Simulation summary

Formula  System  Theory  e²qQ/h for ⁶⁹Ga [MHz]  Voronoi spin population of the atom [electrons]
gallium(III) nitride  complex formed by calcium incorporated on the gallium sublattice and germanium incorporated on the gallium sublattice, charge +1, spin 1/2, about C1 symmetry, nucleus: Ga with 4 N at 1.92 to 1.98 Å, 1.98 Å from the atom with the most spin  DD-PBE0 on HSE06 geometries  25.3  -0.005